| Crystal | Space group | Method | Result |
|---|---|---|---|
| Ag2CuP2O7 | C2/c | r2SCAN | ΔE to next VB (same spin) 0.10 eV |
| TlMnSbS₃ | No. 11 | r2SCAN+rVV10 | ΔE to next VB (same spin) 0.10 eV |
| CaZnCoF6 | P-31c | r2SCAN+U | ΔE to next VB (same spin) 0.00 eV; absolute energy difference between the majority- and minority-spin VBMs 0.82 eV |
| TlAgF₅ | No. 71 | r2SCAN | ΔE to next VB (same spin) 0.13 eV |
| Li4IrO5 | P-1 | r2SCAN | ΔE to next VB (same spin) 0.00 eV |
| Tl₂PbCrCl₆ | No. 2 | r2SCAN+U+rVV10 | ΔE to next VB (same spin) 1.00 eV |
| Sr₂Ni₃F₁₀ | No. 12 | r2SCAN+U | ΔE to next VB (same spin) 0.00 eV |
| FeOF | P42/m | r2SCAN+U | ΔE to next VB (same spin) 0.00 eV |
| Ca₂TaVO₆ | No. 14 | r2SCAN+U | ΔE to next VB (same spin) 0.00 eV |
| Cu₂MgO₄ | No. 63 | r2SCAN | ΔE to next VB (same spin) 0.25 eV |
| Cs₃AgCo₂Br₈ | No. 164 | r2SCAN+U+rVV10 | ΔE to next VB (same spin) 0.15 eV |
| delafossite silver ferrite | No. 166 | r2SCAN+U | ΔE to next VB (same spin) 0.05 eV |
| Sc₂CrTeO₈ | No. 65 | r2SCAN | ΔE to next VB (same spin) 0.38 eV |
| RbPdF₄ | No. 15 | r2SCAN | ΔE to next VB (same spin) 0.00 eV |
| dicalcium manganate (Ca₂MnO₄) | No. 55 | r2SCAN+U | ΔE to next VB (same spin) 0.02 eV |
| Na₂Ce(CO₃)(PO₄) | No. 11 | r2SCAN+U | ΔE to next VB (same spin) 0.00 eV; absolute energy difference between the majority- and minority-spin VBMs 1.91 eV |